When C10H8BrNO2S [P-1] is calculated with r2SCAN, the electron effective mass is 1.82 m₀.

We ran vdW-DF2 on Sn6SSeTe4 [P-3m1] and found that its electron effective mass is 0.13 m₀.